r²SCAN run on PmAu4Zn2 (space group I4/mmm) finished: atomic volume = 18.4 Å^3/atom
vdW-DF-cx run on SmAgS2 (space group P-3m1) finished: atomic volume = 21.6 Å^3/atom
HSEsol run on TlAl2TeBr5 (space group P1) finished: atomic volume = 34.8 Å^3/atom
r2SCAN+U run on Tl3FeF6 (space group P21/c) finished: atomic volume = 18.4 Å^3/atom